TASK predicts that the cesium lithium yttrium iodide Cs$_2$LiYI$_6$ (No. 225) (remark: doubtful) has a mean electron mass of 1.23 m_e. DFT (LDA) gives InGaAl3P5 (R3m) (+2.4% biaxial strain in the (0001) plane) a mean electron mass of 0.14 m_e. DFT (LDA) predicts that C$_{14}$H$_{14}$N$_4$O$_6$ (No. 2) has a mean electron mass of 4.15 m_e. PBEsol+SOC gives Bi$_2$CN$_2$O$_2$ (No. 164) a mean electron mass of 1.23 m_e. rev-vdW-DF2 gives Hf$_2$SnS$_5$Se (No. 156) (+3% (0001) biaxial strain) a mean electron mass of 0.62 m_e. GLLB-SC predicts that SrTa2O6 (P-31m) (+1.2% biaxial strain in the (10-10) plane) (remark: doubtful) has a mean electron mass of 1.99 m_e. r²SCAN+D3(BJ) gives the cesium indium hydride Cs$_2$InH$_5$ (No. 123) a mean electron mass of 0.42 m_e. WC predicts that the sodium manganese bismuth oxide Na$_3$Mn$_2$BiO$_6$ (No. 5) has a mean electron mass of 1.68 m_e. DFT (LDA) gives magnesium metastannate (No. 99) a mean electron mass of 0.20 m_e. DFT-r2SCAN gives Rb2MgBr2Cl2 (I4/mmm) (on the lattice of Cs2MgBr2Cl2) a mean electron mass of 0.39 m_e. MS1 gives the potassium iron fluoride KFeF$_6$ (No. 148) (remark: doubtful) a mean electron mass of 6.82 m_e. DFT (LDA) gives C$_2$H$_8$N$_6$NiS$_2$ (No. 14) a mean electron mass of 2.35 m_e. DFT-r2SCAN predicts that the cesium magnesium zinc arsenide CsMg$_2$Zn$_2$As$_3$ (No. 47) has a mean electron mass of 0.17 m_e. DFT-PBEsol predicts that the cesium silver oxide CsAgO$_2$ (No. 63) (remark: doubtful) has a mean electron mass of 1.68 m_e. DFT-PBEsol gives Zn2HgS2Te (I-4m2) a mean electron mass of 0.06 m_e. In the lab, unstrained CdSe (P63mc) shows an electron mass of 0.13 m_e (mean value). mBJ gives cadmoselite (cadmium selenide) (+1.2% [1$\bar{1}$00] uniaxial strain) a mean electron mass of 0.17 m_e. DFT-PBEsol gives Pb$_4$S$_3$Te (No. 12) (+1.5% [100] uniaxial strain) (remark: doubtful: the gap is so narrow that the bands may be inverted) a mean electron mass of 0.12 m_e. optB88-vdW gives LaCdPS (No. 166) (+1.8% [0001]/[1$\bar{1}$00] shear strain) a mean electron mass of 0.16 m_e. DFT-PBEsol predicts that ZnY2SiN4 (I-42m) has a mean electron mass of 0.27 m_e. mBJ gives the gallium indium aluminum nitride GaIn$_3$AlN$_5$ (No. 44) a mean electron mass of 0.17 m_e. DFT-PBEsol predicts that the copper manganese oxide CuMnO$_2$ (No. 2) (+1% (001) biaxial strain) has a mean electron mass of 0.84 m_e. rVV10 gives C$_{10}$H$_{10}$F$_6$IN$_2$P (No. 12) (-1% (100) biaxial strain) (remark: doubtful) a mean electron mass of 2.62 m_e. r²SCAN+rVV10 predicts that C$_2$H$_7$N$_3$O$_2$ (No. 2) has a mean electron mass of 3.16 m_e. DFT-r2SCAN predicts that the calcium magnesium molybdenum oxide Ca$_3$MgMo$_4$O$_{16}$ (No. 5) (+4.5% [001]/[010] shear strain) (remark: doubtful) has a mean electron mass of 5.00 m_e.